r²SCAN0 run on cubic Hf4Si3GeO16 in P-43m (remark: doubtful: it includes the strain energy of another functional's geometry) finished: energy of mixing from HfSiO4 and HfGeO4 in the F-43m structure = 1.518 meV/atom